Computed values

1. CaIn2Pd4Sr (P-6m2), In_Ca^{0} defect, 32-atom cell: HISS N(E) within ~0.4 eV of E_F 0.372 states/eV per atom
2. ScRu2RhGa4 (R-3m): hybrid DFT (HSE06) N(E) within ~0.4 eV of E_F 0.246 states/eV per atom
3. MoS3TeV (P3m1): rVV10 N(E) within ~0.4 eV of E_F 0.343 states/eV per atom, spin polarisation near the Fermi level -32.39 %, maximum atom-resolved spin moment 0.801 Bohr magnetons
4. MoS8Ta2W (P3m1), Sb_Ta defect (site 1 of 2), 1 in 6: rVV10 N(E) within ~0.4 eV of E_F 0.305 states/eV per atom
5. D022 Al3Ta, Pt_Al defect (site 2 of 2), 1 in 27: hybrid DFT (HSE06) N(E) within ~0.4 eV of E_F 0.222 states/eV per atom
6. CuSe4Ta4Te4 (I-4m2), Nb_Ta defect, 1 in 8: DFT (r2SCAN) N(E) within ~0.4 eV of E_F 0.659 states/eV per atom
7. AlCu2Sc (Fm-3m): r2SCAN-L N(E) within ~0.4 eV of E_F 0.391 states/eV per atom
8. Heusler AlHfNi2 (Fm-3m), Al_Ni^{0} defect, 32-atom cell: hybrid DFT (HSE06) N(E) within ~0.4 eV of E_F 0.465 states/eV per atom
9. CN3Nb2Ta6 (P2/m): MS-PBEl N(E) within ~0.4 eV of E_F 0.393 states/eV per atom
10. O3-LiMoO2, Li_Mo^{0} defect, 28-atom cell: TM N(E) within ~0.4 eV of E_F 0.210 states/eV per atom
11. Pd5CuAs (P4/mmm): r2SCAN-L N(E) within ~0.4 eV of E_F 0.610 states/eV per atom
12. Ge11Sn (C222), Vac_Ge^{0} defect (site 1 of 5), 24-atom cell: DFT-PBEsol N(E) within ~0.4 eV of E_F 0.253 states/eV per atom